DFT results

| Compound | System | Theory | Remark | ²⁹Si isotropic hyperfine coupling constant [MHz] | ²⁹Si dipolar hyperfine coupling T (A∥ = a_iso + 2T) [MHz] |
|---|---|---|---|---|---|
| beta-Si3N4 | Ta_i, charge +2, spin 3/2, about S6 symmetry, nucleus: Si with 4 N at 1.70 to 1.78 Å, 2.85 Å from the atom with the most spin, mean of 6 alike | HSE06 hybrid DFT | the isotropic part lacks core polarization | -1.49 | -0.52 |